First-principles data

Compound; Symmetry; Method; Volume per atom [Å3/atom]
NaOH·H2O; Pmm2; r²SCAN+rVV10; 8.6